DFT results

AuAg3Cs4I8 [Pm]; r2SCAN+rVV10; net magnetic moment 0.0 μB/atom
calcite-type AlBO3; r2SCAN; net magnetic moment 0.0 μB/atom
hexagonal NiAgO2 [P6_3/mmc]; r2SCAN; net magnetic moment 0.2 μB/atom
Ba2LiNaSb2 [Pmmn]; PBE; net magnetic moment 0.0 μB/atom
LiPCl6 [R-3]; r2SCAN+rVV10; net magnetic moment 0.0 μB/atom
Co2NiBe3 [Cmcm]; r2SCAN; net magnetic moment 0.0 μB/atom
chalcopyrite BeGeP2; r2SCAN; net magnetic moment 0.0 μB/atom
Nb3Se2 [I4/mmm]; optB86b-vdW; net magnetic moment 0.0 μB/atom
AgLi2Cl3 [P-3m1]; r2SCAN; net magnetic moment 0.0 μB/atom
RbSmTe2 [R-3m]; r2SCAN+rVV10 (remark: 4f moments left out); net magnetic moment 0.0 μB/atom
SnCaSe2 [R-3m]; HSE06; net magnetic moment 0.0 μB/atom
OsBe2 [Fd-3m]; r2SCAN; net magnetic moment 0.0 μB/atom
BaPdSb [P-6m2]; r2SCAN+rVV10; net magnetic moment 0.0 μB/atom
Hg2SnF6 [C2/m]; r2SCAN+rVV10; net magnetic moment 0.0 μB/atom
PbLaAgCl6 [P3]; r2SCAN+rVV10; net magnetic moment 0.0 μB/atom
GaNi2Zr2Sb [P-4m2]; r2SCAN+rVV10; net magnetic moment 0.0 μB/atom
Cd2CaP2 [P-3m1]; r2SCAN; net magnetic moment 0.0 μB/atom
WLiRbO4 [P31c]; r2SCAN; net magnetic moment 0.0 μB/atom
PdSrSb [P6_3/mmc]; r2SCAN+rVV10; net magnetic moment 0.0 μB/atom
PbBi2O6Te [Cmc2_1]; r2SCAN; net magnetic moment 0.0 μB/atom
Li2Ti4N5 [C2/m]; r2SCAN; net magnetic moment 0.0 μB/atom
delta-Ni3Nb; r2SCAN; net magnetic moment 0.0 μB/atom
Cu2Th2Se [R-3m]; r2SCAN; net magnetic moment 0.0 μB/atom
ZnCd3Li4P4 [P-43m]; r2SCAN; net magnetic moment 0.0 μB/atom
BaCo2Ga6Al3 [P6/mmm]; r2SCAN; net magnetic moment 0.0 μB/atom
ZrMg2Li [P-6m2]; r2SCAN; net magnetic moment 0.0 μB/atom
Hf4Sc3MgN8 [R-3m]; r2SCAN; net magnetic moment 0.0 μB/atom
Pt4Tc3B2 [R-3m]; PBEsol; net magnetic moment 0.0 μB/atom
KGe2SbTe4 [R-3m]; r2SCAN+rVV10; net magnetic moment 0.0 μB/atom
AlNaSi2P4 [I-4]; r2SCAN; net magnetic moment 0.0 μB/atom
Ga2RuLi [Fm-3m]; PBEsol; net magnetic moment 0.0 μB/atom
In5RhYb [P4/mmm]; r2SCAN; net magnetic moment 0.0 μB/atom